First-principles data

formula & symmetry & theory & result \\
\hline
orthorhombic AlZnSbTe & No. 31 & r²SCAN+rVV10 & shear modulus 28 GPa; Young's modulus 72 GPa \\
hexagonal Sn$_{3}$CuTi$_{5}$ & No. 193 & r²SCAN+rVV10 & formation energy -0.41 eV per atom \\
MgHg4Te5 & I-4 & r²SCAN+rVV10 & bulk modulus 42 GPa \\
tetragonal InPt$_{2}$Y$_{2}$ & No. 127 & DFT (r2SCAN) & formation energy -1.19 eV per atom \\